Relaxed structures from a DFT study of Si on Mo's site paired with one Mo vacancy in MoSi2 (I4/mmm)

They can include metastable forms and reference structures, such as a clean host or a free molecule. Learned potentials proposed many of the starting structures, and made any amorphous part.

A periodic cell (Mo98Si201), relaxed in r2SCAN:
299
Lattice="0 0 15.6363 0 -16.0089 0 16.0089 0 0" pbc="T T T"
Mo 3.212 -16.007 0
Mo 15.999 -15.958 0
Si 15.796 -13.019 0
Mo 3.236 -12.811 0
Mo 6.405 -12.812 0
Mo 9.635 -12.807 0
Mo 12.857 -12.816 0
Mo 6.395 -9.607 0
Mo 9.588 -9.606 0
Mo 12.808 -9.594 0
Mo 16.004 -9.57 0
Mo 3.199 -6.411 0
Mo 6.404 -6.402 0
Mo 9.602 -6.405 0
Mo 12.802 -6.401 0
Mo 16.003 -6.401 0
Mo -0.001 -3.171 0
Mo 3.2 -3.218 0
Mo 6.401 -3.204 0
Mo 9.6 -3.206 0
Mo 12.804 -3.201 0
Mo 6.405 -0.004 0
Mo 9.605 -0.002 0
Mo 12.793 -0.013 0
Si 1.812 -10.994 1.243
Si 14.297 -14.517 1.338
Si 1.67 -14.432 1.287
Si 4.827 -14.414 1.298
Si 8.003 -14.41 1.287
Si 11.19 -14.421 1.295
Si 4.788 -11.168 1.266
Si 8.002 -11.212 1.292
Si 11.2 -11.194 1.291
Si 14.383 -11.136 1.288
Si 1.639 -8.017 1.266
Si 4.781 -8.025 1.257
Si 8 -7.992 1.292
Si 11.195 -7.991 1.288
Si 14.401 -7.979 1.298
Si 1.594 -4.804 1.292
Si 4.814 -4.806 1.292
Si 8 -4.806 1.287
Si 11.199 -4.804 1.288
Si 14.405 -4.803 1.287
Si 1.612 -1.606 1.291
Si 4.815 -1.611 1.288
Si 8.002 -1.607 1.288
Si 11.185 -1.621 1.291
Si 14.394 -1.616 1.295
Si 0.014 -12.792 2.638
Si 3.214 -12.807 2.61
Si 6.396 -12.795 2.619
Si 9.604 -12.807 2.625
Si 12.794 -12.8 2.619
Si -0.001 -9.592 2.61
Si 3.22 -9.586 2.648
Si 6.413 -9.602 2.62
Si 9.599 -9.602 2.624
Si 12.799 -9.591 2.627
Si 0.011 -6.41 2.619
Si 3.204 -6.393 2.62
Si 6.39 -6.416 2.618
Si 9.601 -6.401 2.625
Si 12.802 -6.397 2.624
Si -0.001 -3.202 2.625
Si 3.204 -3.207 2.624
Si 6.405 -3.205 2.625
Si 9.598 -3.208 2.625
Si 12.801 -3.209 2.624
Si 0.006 -0.012 2.619
Si 3.215 -0.007 2.627
Si 6.409 -0.004 2.624
Si 9.597 -0.005 2.624
Si 12.776 -0.03 2.642
Mo 1.597 -14.399 3.882
Mo 4.805 -14.408 3.913
Mo 8.004 -14.406 3.906
Mo 11.207 -14.408 3.909
Mo 14.408 -14.407 3.891
Mo 1.599 -11.207 3.885
Mo 4.803 -11.2 3.904
Mo 8.006 -11.208 3.91
Mo 11.21 -11.206 3.906
Mo 14.416 -11.209 3.882
Mo 1.607 -8.003 3.904
Mo 4.8 -8.006 3.9
Mo 8.004 -8.004 3.912
Mo 11.206 -8.005 3.908
Mo 14.407 -8.001 3.913
Mo 1.598 -4.8 3.91
Mo 4.802 -4.802 3.912
Mo 8.001 -4.806 3.909
Mo 11.204 -4.803 3.91
Mo 14.409 -4.802 3.906
Mo 1.6 -1.596 3.906
Mo 4.801 -1.6 3.908
Mo 8.003 -1.602 3.91
Mo 11.202 -1.604 3.912
Mo 14.407 -1.599 3.909
Si 0.001 -12.805 5.199
Si 3.206 -12.81 5.196
Si 6.406 -12.807 5.198
Si 9.603 -12.806 5.199
Si 12.803 -12.806 5.197
Si 3.2 -9.606 5.198
Si 6.408 -9.604 5.2
Si 9.605 -9.604 5.199
Si 12.807 -9.603 5.198
Si 16.005 -9.6 5.196
Si -0.001 -6.4 5.198
Si 3.202 -6.398 5.2
Si 6.404 -6.402 5.199
Si 9.603 -6.403 5.199
Si 12.807 -6.402 5.198
Si 0 -3.203 5.199
Si 3.202 -3.201 5.199
Si 6.403 -3.203 5.199
Si 9.6 -3.206 5.2
Si 12.806 -3.205 5.199
Si 0 -0.003 5.197
Si 3.203 0.001 5.198
Si 6.404 0.001 5.198
Si 9.601 0 5.199
Si 12.806 0 5.204
Si 1.602 -14.408 6.528
Si 4.804 -14.408 6.532
Si 8.005 -14.408 6.531
Si 11.205 -14.409 6.532
Si 14.406 -14.409 6.529
Si 1.601 -11.205 6.526
Si 4.805 -11.206 6.531
Si 8.005 -11.206 6.532
Si 11.206 -11.205 6.531
Si 14.407 -11.204 6.528
Si 1.601 -8.001 6.531
Si 4.804 -8.002 6.53
Si 8.004 -8.003 6.532
Si 11.205 -8.002 6.531
Si 14.407 -8.002 6.532
Si 1.6 -4.801 6.532
Si 4.803 -4.802 6.532
Si 8.003 -4.803 6.531
Si 11.204 -4.803 6.531
Si 14.407 -4.802 6.531
Si 1.601 -1.6 6.531
Si 4.804 -1.601 6.531
Si 8.003 -1.602 6.531
Si 11.203 -1.603 6.531
Si 14.406 -1.601 6.532
Mo 0.001 -16.004 7.818
Mo 3.2 -16.005 7.818
Mo 3.199 -12.805 7.818
Mo 6.403 -12.807 7.818
Mo 9.608 -12.807 7.818
Mo 12.811 -12.806 7.818
Mo 16.007 -12.808 7.818
Mo 0.001 -9.607 7.818
Mo 3.201 -9.605 7.818
Mo 6.402 -9.606 7.818
Mo 9.606 -9.606 7.818
Mo 12.809 -9.607 7.818
Mo -0.001 -6.403 7.818
Mo 3.2 -6.404 7.818
Mo 6.403 -6.403 7.818
Mo 9.605 -6.404 7.818
Mo 12.807 -6.404 7.818
Mo -0.001 -3.198 7.818
Mo 3.2 -3.2 7.818
Mo 6.402 -3.201 7.818
Mo 9.604 -3.202 7.818
Mo 12.807 -3.201 7.818
Mo 6.403 0.001 7.818
Mo 9.605 0.001 7.818
Mo 12.807 0.001 7.818
Si 1.602 -14.408 9.108
Si 4.804 -14.408 9.104
Si 8.005 -14.408 9.105
Si 11.205 -14.409 9.104
Si 14.406 -14.409 9.107
Si 1.601 -11.205 9.11
Si 4.805 -11.206 9.105
Si 8.005 -11.206 9.104
Si 11.206 -11.205 9.105
Si 14.407 -11.204 9.108
Si 1.601 -8.001 9.105
Si 4.804 -8.002 9.106
Si 8.004 -8.003 9.104
Si 11.205 -8.002 9.105
Si 14.407 -8.002 9.104
Si 1.6 -4.801 9.104
Si 4.803 -4.802 9.104
Si 8.003 -4.803 9.105
Si 11.204 -4.803 9.105
Si 14.407 -4.801 9.105
Si 1.601 -1.6 9.105
Si 4.804 -1.601 9.105
Si 8.003 -1.602 9.105
Si 11.203 -1.603 9.104
Si 14.406 -1.601 9.104
Si 0.001 -12.806 10.437
Si 3.206 -12.81 10.44
Si 6.406 -12.807 10.438
Si 9.603 -12.806 10.437
Si 12.804 -12.806 10.439
Si 3.2 -9.606 10.438
Si 6.408 -9.604 10.436
Si 9.605 -9.604 10.437
Si 12.807 -9.603 10.437
Si 16.005 -9.6 10.44
Si -0.001 -6.4 10.438
Si 3.202 -6.398 10.436
Si 6.404 -6.402 10.437
Si 9.603 -6.403 10.437
Si 12.807 -6.402 10.438
Si 0 -3.203 10.437
Si 3.202 -3.201 10.437
Si 6.403 -3.203 10.437
Si 9.6 -3.207 10.436
Si 12.806 -3.205 10.437
Si 0 -0.003 10.439
Si 3.203 0.001 10.437
Si 6.404 0.001 10.438
Si 9.601 0 10.437
Si 12.806 0 10.432
Mo 4.805 -14.408 11.723
Mo 8.004 -14.406 11.73
Mo 11.207 -14.408 11.727
Mo 14.408 -14.407 11.745
Mo 4.803 -11.2 11.732
Mo 8.006 -11.208 11.726
Mo 11.21 -11.206 11.73
Mo 1.607 -8.003 11.732
Mo 4.8 -8.006 11.736
Mo 8.004 -8.004 11.724
Mo 11.206 -8.005 11.728
Mo 14.407 -8.001 11.723
Mo 1.598 -4.8 11.726
Mo 4.802 -4.802 11.724
Mo 8.001 -4.806 11.727
Mo 11.204 -4.803 11.726
Mo 14.409 -4.802 11.73
Mo 1.6 -1.596 11.73
Mo 4.801 -1.6 11.728
Mo 8.003 -1.602 11.726
Mo 11.202 -1.604 11.724
Mo 14.407 -1.599 11.727
Mo 1.597 -14.399 11.753
Mo 1.599 -11.207 11.751
Mo 14.416 -11.209 11.753
Si 0.014 -12.792 12.998
Si 3.214 -12.807 13.026
Si 6.396 -12.795 13.016
Si 9.604 -12.807 13.011
Si 12.794 -12.8 13.016
Si -0.001 -9.592 13.026
Si 3.22 -9.586 12.988
Si 6.413 -9.602 13.015
Si 9.599 -9.602 13.012
Si 12.799 -9.591 13.009
Si 0.011 -6.41 13.016
Si 3.204 -6.393 13.015
Si 6.39 -6.416 13.018
Si 9.601 -6.401 13.011
Si 12.802 -6.397 13.012
Si -0.001 -3.202 13.011
Si 3.204 -3.207 13.012
Si 6.405 -3.205 13.011
Si 9.598 -3.208 13.011
Si 12.801 -3.209 13.011
Si 0.006 -0.012 13.016
Si 3.215 -0.007 13.009
Si 6.409 -0.004 13.012
Si 9.597 -0.005 13.011
Si 12.776 -0.03 12.994
Si 14.297 -14.517 14.298
Si 1.671 -14.432 14.348
Si 4.827 -14.414 14.338
Si 8.004 -14.411 14.349
Si 11.19 -14.421 14.341
Si 8.002 -11.212 14.344
Si 11.2 -11.194 14.345
Si 14.383 -11.136 14.348
Si 8 -7.992 14.343
Si 11.195 -7.991 14.347
Si 14.401 -7.979 14.338
Si 1.594 -4.804 14.344
Si 4.814 -4.806 14.343
Si 8 -4.806 14.348
Si 11.199 -4.804 14.348
Si 14.405 -4.803 14.349
Si 1.612 -1.606 14.345
Si 4.815 -1.611 14.348
Si 8.002 -1.607 14.348
Si 11.186 -1.621 14.345
Si 14.394 -1.616 14.341
Si 4.789 -11.168 14.37
Si 1.812 -10.994 14.392
Si 1.638 -8.017 14.37
Si 4.781 -8.025 14.379

A periodic cell (Mo98Si201), relaxed in r2SCAN:
299
Lattice="0 0 15.6363 0 -16.0089 0 16.0089 0 0" pbc="T T T"
Mo 3.217 -12.808 0.006
Mo 9.63 -12.806 0
Mo 6.406 -9.604 0.002
Mo 9.606 -9.602 0
Mo 12.792 -9.59 0.001
Mo 0 -6.427 0
Mo 3.202 -6.405 0.001
Mo 6.405 -6.4 0.001
Mo 9.602 -6.399 0
Mo 12.805 -6.403 0
Mo 6.402 -3.2 0.003
Mo 9.603 -3.203 0.001
Mo 12.806 -3.204 0.002
Mo 0.001 -0.014 0.006
Mo 3.215 -0.012 0.009
Mo 9.607 0 0.001
Si 14.364 -14.485 1.286
Si 1.605 -14.411 1.264
Si 4.818 -14.427 1.299
Si 8.004 -14.412 1.288
Si 11.204 -14.418 1.29
Si 1.679 -11.161 1.286
Si 4.811 -11.207 1.301
Si 8.007 -11.202 1.29
Si 11.192 -11.193 1.296
Si 14.318 -11.115 1.334
Si 1.612 -8.002 1.29
Si 4.818 -7.992 1.29
Si 8.003 -7.998 1.29
Si 11.188 -7.986 1.292
Si 14.395 -7.99 1.296
Si 1.606 -4.802 1.288
Si 4.808 -4.801 1.29
Si 8.002 -4.799 1.291
Si 11.2 -4.8 1.29
Si 14.404 -4.804 1.29
Si 1.621 -1.616 1.299
Si 4.793 -1.591 1.301
Si 8.003 -1.605 1.29
Si 11.194 -1.615 1.29
Si 14.409 -1.609 1.301
Si 3.206 -12.829 2.644
Si 6.405 -12.801 2.622
Si 9.605 -12.809 2.626
Si 12.808 -12.802 2.615
Si 3.228 -9.597 2.623
Si 6.408 -9.603 2.627
Si 9.6 -9.6 2.626
Si 12.784 -9.582 2.64
Si 16.005 -9.606 2.615
Si 0.002 -6.403 2.626
Si 3.206 -6.399 2.624
Si 6.405 -6.399 2.627
Si 9.6 -6.398 2.627
Si 12.803 -6.397 2.626
Si 3.214 -3.2 2.622
Si 6.4 -3.198 2.628
Si 9.601 -3.203 2.627
Si 12.806 -3.206 2.627
Si 16.003 -3.203 2.622
Si 0.022 -0.004 2.644
Si 6.402 -0.012 2.622
Si 9.602 -0.004 2.624
Si 12.799 -0.026 2.623
Si 3.141 -15.947 2.651
Si 0.145 -12.951 2.712
Mo 4.801 -14.406 3.91
Mo 7.994 -14.407 3.908
Mo 11.227 -14.407 3.906
Mo 14.422 -14.412 3.885
Mo 1.605 -11.22 3.885
Mo 4.81 -11.201 3.91
Mo 8.009 -11.208 3.908
Mo 11.209 -11.209 3.908
Mo 14.414 -11.212 3.884
Mo 1.601 -8.024 3.906
Mo 4.802 -8.003 3.91
Mo 8.005 -8.003 3.91
Mo 11.206 -8.003 3.911
Mo 14.411 -8.007 3.908
Mo 1.6 -4.792 3.908
Mo 4.8 -4.804 3.91
Mo 8.003 -4.8 3.911
Mo 11.206 -4.802 3.91
Mo 14.411 -4.807 3.908
Mo 1.599 -1.599 3.91
Mo 4.802 -1.6 3.91
Mo 8.007 -1.598 3.91
Mo 11.206 -1.599 3.91
Mo 14.404 -1.608 3.91
Si 0.043 -15.974 5.164
Si 3.159 -15.965 5.167
Si 0.037 -12.843 5.175
Si 3.168 -12.849 5.164
Si 6.402 -12.799 5.203
Si 9.606 -12.807 5.197
Si 12.812 -12.802 5.199
Si 3.211 -9.611 5.202
Si 6.406 -9.605 5.198
Si 9.605 -9.605 5.197
Si 12.815 -9.613 5.196
Si 16.004 -9.609 5.199
Si 0.001 -6.404 5.197
Si 3.204 -6.404 5.197
Si 6.404 -6.401 5.198
Si 9.602 -6.4 5.199
Si 12.807 -6.402 5.197
Si 3.211 -3.197 5.202
Si 6.398 -3.196 5.196
Si 9.604 -3.202 5.198
Si 12.808 -3.203 5.198
Si 16.002 -3.2 5.203
Si 6.399 -0.008 5.202
Si 9.606 -0.001 5.197
Si 12.813 -0.009 5.202
Si 1.605 -14.411 6.531
Si 4.806 -14.41 6.528
Si 8.003 -14.409 6.531
Si 11.21 -14.41 6.53
Si 14.409 -14.412 6.523
Si 1.606 -11.207 6.523
Si 4.79 -11.221 6.524
Si 8.005 -11.206 6.53
Si 11.207 -11.206 6.53
Si 14.423 -11.221 6.52
Si 1.603 -8.008 6.53
Si 4.804 -8.005 6.531
Si 8.004 -8.003 6.53
Si 11.207 -8.004 6.529
Si 14.408 -8.005 6.53
Si 1.603 -4.801 6.531
Si 4.803 -4.801 6.53
Si 8.002 -4.8 6.53
Si 11.206 -4.802 6.53
Si 14.408 -4.803 6.53
Si 1.603 -1.603 6.528
Si 4.787 -1.585 6.523
Si 8.004 -1.601 6.53
Si 11.207 -1.602 6.531
Si 14.424 -1.587 6.524
Mo 0.004 -16.003 7.818
Mo 3.197 -16.003 7.818
Mo 9.607 -16.007 7.817
Mo 12.811 -16.007 7.821
Mo 0.003 -12.81 7.818
Mo 3.196 -12.81 7.818
Mo 6.403 -12.807 7.821
Mo 9.609 -12.808 7.817
Mo 12.813 -12.808 7.82
Mo 0.002 -9.611 7.82
Mo 3.201 -9.608 7.821
Mo 6.402 -9.608 7.817
Mo 9.607 -9.606 7.817
Mo 12.811 -9.608 7.814
Mo 0.002 -6.407 7.817
Mo 3.2 -6.405 7.817
Mo 6.403 -6.403 7.818
Mo 9.605 -6.403 7.817
Mo 12.809 -6.404 7.817
Mo 0 -3.201 7.821
Mo 3.201 -3.201 7.822
Mo 6.401 -3.198 7.817
Mo 9.606 -3.2 7.818
Mo 12.81 -3.199 7.817
Mo 6.403 0.002 7.822
Si 1.603 -14.409 9.106
Si 4.807 -14.409 9.108
Si 8.005 -14.409 9.106
Si 11.207 -14.41 9.105
Si 14.405 -14.411 9.111
Si 1.604 -11.203 9.111
Si 4.803 -11.207 9.104
Si 8.004 -11.206 9.104
Si 11.206 -11.206 9.102
Si 14.408 -11.205 9.103
Si 1.603 -8.004 9.105
Si 4.804 -8.005 9.104
Si 8.003 -8.004 9.103
Si 11.205 -8.003 9.101
Si 14.408 -8.004 9.102
Si 1.603 -4.803 9.106
Si 4.803 -4.801 9.104
Si 8.002 -4.8 9.103
Si 11.207 -4.8 9.103
Si 14.409 -4.802 9.104
Si 1.603 -1.604 9.108
Si 4.802 -1.599 9.105
Si 8.003 -1.6 9.104
Si 11.207 -1.601 9.104
Si 14.409 -1.601 9.104
Si -0.001 -12.805 10.436
Si 3.206 -12.806 10.444
Si 6.406 -12.807 10.439
Si 9.604 -12.807 10.437
Si 12.803 -12.806 10.438
Si 0 -9.6 10.438
Si 3.205 -9.606 10.438
Si 6.405 -9.605 10.436
Si 9.602 -9.603 10.435
Si 12.805 -9.602 10.429
Si 0 -6.402 10.437
Si 3.204 -6.402 10.437
Si 6.404 -6.401 10.436
Si 9.601 -6.399 10.434
Si 12.805 -6.4 10.435
Si 0 -3.203 10.439
Si 3.204 -3.202 10.439
Si 6.403 -3.2 10.437
Si 9.604 -3.202 10.436
Si 12.807 -3.203 10.436
Si 0 -0.004 10.444
Si 3.202 0.001 10.443
Si 6.404 -0.001 10.439
Si 9.605 -0.002 10.437
Si 12.808 -0.003 10.438
Mo 4.802 -14.408 11.729
Mo 8.007 -14.407 11.729
Mo 11.21 -14.407 11.729
Mo 4.805 -11.204 11.727
Mo 8.006 -11.206 11.728
Mo 11.207 -11.204 11.726
Mo 14.402 -11.2 11.739
Mo 1.601 -8.008 11.729
Mo 4.804 -8.004 11.727
Mo 8.004 -8.003 11.726
Mo 11.202 -8 11.723
Mo 14.406 -8.004 11.726
Mo 1.601 -4.804 11.729
Mo 4.803 -4.803 11.727
Mo 8.003 -4.801 11.725
Mo 11.205 -4.801 11.726
Mo 14.409 -4.804 11.728
Mo 1.602 -1.599 11.729
Mo 4.804 -1.601 11.728
Mo 8.005 -1.601 11.727
Mo 11.206 -1.601 11.727
Mo 14.406 -1.603 11.727
Mo 1.594 -14.4 11.759
Mo 14.415 -14.404 11.754
Mo 1.597 -11.212 11.755
Si 3.219 -12.812 13.028
Si 6.408 -12.807 13.012
Si 9.603 -12.807 13.012
Si 12.79 -12.808 13.014
Si 15.996 -12.793 12.989
Si 0.001 -9.587 13.014
Si 3.22 -9.592 13.009
Si 6.409 -9.601 13.013
Si 9.598 -9.599 13.012
Si 12.775 -9.573 12.996
Si 0.001 -6.401 13.012
Si 3.207 -6.399 13.013
Si 6.406 -6.399 13.012
Si 9.599 -6.397 13.011
Si 12.801 -6.395 13.012
Si 0.001 -3.205 13.012
Si 3.209 -3.207 13.013
Si 6.404 -3.202 13.014
Si 9.601 -3.204 13.012
Si 12.803 -3.207 13.013
Si 0.006 -0.017 13.028
Si 3.209 -0.006 13.021
Si 6.409 -0.006 13.013
Si 9.601 -0.005 13.013
Si 12.795 -0.017 13.009
Si 14.362 -14.492 14.349
Si 4.823 -14.423 14.343
Si 8.006 -14.413 14.348
Si 11.197 -14.422 14.344
Si 1.686 -11.159 14.349
Si 4.82 -11.199 14.344
Si 8.004 -11.203 14.349
Si 11.19 -11.192 14.341
Si 14.297 -11.095 14.301
Si 1.615 -7.995 14.344
Si 4.818 -7.992 14.347
Si 8.002 -7.998 14.349
Si 11.187 -7.984 14.346
Si 14.394 -7.987 14.341
Si 1.606 -4.804 14.348
Si 4.808 -4.801 14.35
Si 8.001 -4.798 14.35
Si 11.201 -4.8 14.349
Si 14.406 -4.801 14.349
Si 1.617 -1.621 14.343
Si 8.004 -1.605 14.35
Si 11.194 -1.615 14.347
Si 14.401 -1.617 14.343
Si 1.643 -14.45 14.39
Si 4.81 -1.608 14.35
Mo 6.397 -12.806 15.634
Mo 12.845 -12.8 15.63
Si 15.788 -12.585 15.6
Mo 3.216 -9.594 15.634
Mo 16.002 -9.643 15.63
Mo 0 -3.195 15.634
Mo 3.203 -3.207 15.634
Mo 6.41 -0.001 15.634
Mo 12.797 -0.013 15.634

A periodic cell (Mo98Si201), relaxed in r2SCAN:
299
Lattice="0 0 15.6363 0 -16.0089 0 16.0089 0 0" pbc="T T T"
Mo 6.404 -12.811 0.001
Mo 9.595 -12.804 0
Mo 12.767 -12.802 0.001
Mo 3.206 -9.57 0
Mo 9.598 -9.598 -0.002
Mo 3.203 -6.407 -0.001
Mo 6.406 -6.396 -0.001
Mo 9.604 -6.397 -0.002
Mo 12.8 -6.393 -0.001
Mo 16.002 -6.4 -0.001
Mo 0 -3.19 0.001
Mo 3.202 -3.197 0
Mo 6.41 -3.204 -0.001
Mo 9.607 -3.203 0
Mo 12.804 -3.2 -0.001
Mo 3.277 -0.041 0.047
Mo 9.604 -0.003 0
Mo 12.78 -0.002 -0.001
Mo 15.958 -0.029 0.039
Si 4.827 -11.163 1.25
Si 14.37 -11.188 1.239
Si 1.619 -14.648 1.272
Si 4.908 -14.483 1.32
Si 8.02 -14.417 1.293
Si 11.193 -14.415 1.292
Si 14.36 -14.41 1.272
Si 8.008 -11.194 1.288
Si 11.193 -11.19 1.29
Si 1.589 -11.075 1.27
Si 1.59 -7.974 1.295
Si 4.819 -7.982 1.29
Si 8.009 -7.991 1.287
Si 11.199 -7.993 1.286
Si 14.382 -7.985 1.29
Si 1.597 -4.796 1.287
Si 4.806 -4.797 1.285
Si 8.009 -4.801 1.288
Si 11.204 -4.798 1.287
Si 14.402 -4.792 1.285
Si 1.603 -1.618 1.298
Si 4.812 -1.606 1.287
Si 8.018 -1.616 1.289
Si 11.203 -1.605 1.287
Si 14.404 -1.587 1.282
Si 3.208 -12.823 2.605
Si 6.418 -12.805 2.61
Si 9.603 -12.803 2.624
Si 12.789 -12.804 2.608
Si 16 -12.817 2.595
Si 3.201 -9.576 2.61
Si 6.406 -9.597 2.616
Si 9.602 -9.596 2.621
Si 12.801 -9.601 2.614
Si 15.997 -9.583 2.602
Si 3.201 -6.393 2.623
Si 6.407 -6.395 2.623
Si 9.605 -6.399 2.623
Si 12.8 -6.394 2.622
Si 15.999 -6.391 2.623
Si 3.206 -3.205 2.624
Si 6.408 -3.207 2.623
Si 9.608 -3.204 2.625
Si 12.805 -3.199 2.621
Si 16.001 -3.201 2.623
Si 3.236 -0.043 2.632
Si 6.431 -0.027 2.635
Si 9.608 -0.005 2.624
Si 12.8 -0.001 2.619
Si 15.977 -0.026 2.617
Mo 1.606 -14.41 3.85
Mo 4.809 -14.41 3.901
Mo 8.005 -14.406 3.911
Mo 11.201 -14.405 3.911
Mo 14.404 -14.401 3.898
Mo 1.592 -11.206 3.865
Mo 4.786 -11.214 3.872
Mo 7.997 -11.203 3.908
Mo 11.201 -11.201 3.909
Mo 14.412 -11.21 3.877
Mo 1.597 -7.997 3.909
Mo 4.801 -8.004 3.908
Mo 8 -8.002 3.909
Mo 11.203 -8.001 3.909
Mo 14.402 -8.002 3.909
Mo 1.599 -4.8 3.909
Mo 4.803 -4.803 3.911
Mo 8.005 -4.803 3.913
Mo 11.204 -4.801 3.913
Mo 14.404 -4.8 3.91
Mo 1.6 -1.601 3.916
Mo 4.814 -1.61 3.919
Mo 8.008 -1.604 3.914
Mo 11.205 -1.599 3.912
Mo 14.398 -1.603 3.915
Si 12.806 -16.003 5.199
Si -0.001 -12.809 5.183
Si 3.197 -12.81 5.184
Si 6.406 -12.805 5.195
Si 9.603 -12.804 5.199
Si 12.8 -12.802 5.193
Si 3.195 -9.603 5.189
Si 6.397 -9.605 5.194
Si 9.602 -9.602 5.198
Si 12.807 -9.605 5.193
Si 16.006 -9.602 5.189
Si 3.198 -6.4 5.199
Si 6.402 -6.402 5.201
Si 9.604 -6.402 5.2
Si 12.805 -6.401 5.2
Si 16.005 -6.398 5.199
Si 3.201 -3.202 5.201
Si 6.407 -3.206 5.204
Si 9.608 -3.203 5.203
Si 12.804 -3.2 5.202
Si 16.005 -3.199 5.2
Si 3.202 -0.004 5.197
Si 6.405 0.001 5.205
Si 9.606 0.001 5.201
Si 16.006 -0.001 5.192
Si 1.599 -14.41 6.523
Si 4.801 -14.408 6.528
Si 8.003 -14.406 6.532
Si 11.205 -14.405 6.532
Si 14.406 -14.405 6.525
Si 1.596 -11.204 6.518
Si 4.798 -11.204 6.522
Si 8.001 -11.202 6.53
Si 11.204 -11.201 6.53
Si 14.406 -11.202 6.522
Si 1.597 -8.002 6.529
Si 4.799 -8.003 6.53
Si 8.001 -8.003 6.531
Si 11.205 -8.003 6.531
Si 14.405 -8.003 6.53
Si 1.598 -4.799 6.532
Si 4.801 -4.801 6.532
Si 8.005 -4.802 6.534
Si 11.206 -4.801 6.533
Si 14.405 -4.799 6.532
Si 1.599 -1.599 6.531
Si 4.803 -1.601 6.533
Si 8.005 -1.601 6.533
Si 11.206 -1.598 6.532
Si 14.405 -1.597 6.532
Mo 3.202 -16.006 7.81
Mo 6.404 -16.006 7.818
Mo 9.604 -16.005 7.818
Mo 12.806 -16.003 7.818
Mo 16.007 -16.002 7.81
Mo -0.001 -12.8 7.808
Mo 3.198 -12.801 7.808
Mo 6.395 -12.803 7.817
Mo 9.602 -12.803 7.817
Mo 12.81 -12.801 7.816
Mo 0.001 -9.606 7.816
Mo 3.195 -9.609 7.816
Mo 6.396 -9.607 7.817
Mo 9.601 -9.604 7.818
Mo 12.806 -9.604 7.816
Mo 3.199 -6.404 7.818
Mo 6.4 -6.404 7.819
Mo 9.603 -6.403 7.819
Mo 12.806 -6.402 7.819
Mo 16.007 -6.402 7.817
Mo 3.2 -3.2 7.819
Mo 6.402 -3.201 7.82
Mo 9.605 -3.2 7.819
Mo 12.807 -3.197 7.82
Mo 16.006 -3.197 7.819
Si 1.598 -14.41 9.111
Si 4.796 -14.408 9.106
Si 8.002 -14.406 9.106
Si 11.207 -14.405 9.107
Si 14.41 -14.404 9.11
Si 1.597 -11.207 9.11
Si 4.796 -11.204 9.113
Si 8 -11.203 9.107
Si 11.205 -11.202 9.106
Si 14.408 -11.202 9.111
Si 1.597 -8.004 9.107
Si 4.798 -8.004 9.107
Si 7.999 -8.004 9.108
Si 11.206 -8.004 9.107
Si 14.406 -8.003 9.106
Si 1.598 -4.797 9.107
Si 4.799 -4.799 9.108
Si 8.002 -4.8 9.108
Si 11.207 -4.799 9.108
Si 14.407 -4.797 9.108
Si 1.598 -1.592 9.108
Si 4.8 -1.597 9.108
Si 8.004 -1.599 9.107
Si 11.208 -1.596 9.108
Si 14.408 -1.593 9.109
Si 6.397 -16.004 10.437
Si 9.606 -16.004 10.436
Si 12.814 -15.998 10.444
Si 16.006 -16.006 10.447
Si 3.202 -12.806 10.441
Si 6.4 -12.808 10.444
Si 9.604 -12.805 10.437
Si 12.805 -12.804 10.444
Si 16.004 -12.801 10.442
Si -0.001 -9.605 10.448
Si 3.194 -9.607 10.448
Si 6.39 -9.613 10.444
Si 9.602 -9.603 10.438
Si 12.813 -9.61 10.443
Si 3.196 -6.398 10.438
Si 6.4 -6.4 10.437
Si 9.604 -6.402 10.437
Si 12.807 -6.399 10.437
Si 16.007 -6.397 10.437
Si 0 -3.191 10.442
Si 3.197 -3.194 10.441
Si 6.396 -3.193 10.44
Si 9.608 -3.199 10.436
Si 12.814 -3.189 10.441
Si 3.2 -0.001 10.445
Mo 1.599 -14.402 11.667
Mo 4.809 -14.402 11.741
Mo 8.006 -14.406 11.725
Mo 11.2 -14.404 11.725
Mo 14.402 -14.387 11.747
Mo 7.997 -11.205 11.728
Mo 11.201 -11.202 11.725
Mo 14.414 -11.205 11.746
Mo 1.597 -7.996 11.724
Mo 4.8 -8.002 11.726
Mo 7.999 -8.003 11.726
Mo 11.204 -8.001 11.725
Mo 14.403 -7.998 11.724
Mo 1.599 -4.798 11.729
Mo 4.801 -4.799 11.726
Mo 8.004 -4.8 11.724
Mo 11.206 -4.798 11.724
Mo 14.407 -4.795 11.726
Mo 1.601 -1.598 11.724
Mo 4.8 -1.593 11.729
Mo 8.007 -1.601 11.723
Mo 11.207 -1.596 11.726
Mo 14.412 -1.585 11.733
Mo 1.598 -11.204 11.788
Mo 4.782 -11.215 11.759
Si 12.815 -15.998 13.022
Si 0.063 -12.888 13.032
Si 3.126 -12.91 13.034
Si 6.404 -12.808 13.027
Si 9.603 -12.804 13.011
Si 12.8 -12.802 13.028
Si 3.2 -9.585 13.026
Si 6.401 -9.602 13.018
Si 9.602 -9.597 13.013
Si 12.808 -9.606 13.019
Si 15.999 -9.592 13.031
Si 3.2 -6.39 13.013
Si 6.405 -6.394 13.012
Si 9.605 -6.397 13.011
Si 12.801 -6.393 13.011
Si 16.001 -6.39 13.012
Si 0.005 -3.18 13.02
Si 3.192 -3.185 13.018
Si 6.406 -3.204 13.011
Si 9.608 -3.201 13.011
Si 12.807 -3.195 13.014
Si 6.418 -0.019 13.003
Si 9.608 -0.002 13.012
Si 0.081 -15.927 13.069
Si 3.11 -15.937 13.06
Si 4.875 -14.498 14.326
Si 8.016 -14.42 14.339
Si 11.197 -14.418 14.34
Si 8.007 -11.196 14.344
Si 11.194 -11.192 14.341
Si 1.591 -7.977 14.334
Si 4.818 -7.983 14.341
Si 8.009 -7.991 14.345
Si 11.198 -7.992 14.345
Si 14.383 -7.984 14.34
Si 1.597 -4.788 14.349
Si 4.803 -4.795 14.346
Si 8.007 -4.799 14.346
Si 11.206 -4.796 14.346
Si 14.405 -4.79 14.347
Si 4.819 -1.617 14.331
Si 8.017 -1.612 14.344
Si 11.205 -1.602 14.346
Si 14.397 -1.597 14.337
Si 14.398 -14.407 14.386
Si 4.815 -11.177 14.37
Si 14.394 -11.207 14.376
Si 1.606 -11.113 14.392
Si 1.6 -1.546 14.353
Si 3.157 -13.246 15.607
Si 0.529 -13.02 15.602
Mo 6.412 -9.589 15.634
Mo 12.784 -9.586 15.634
Mo 15.98 -9.549 15.632
Mo 6.435 -0.011 15.633
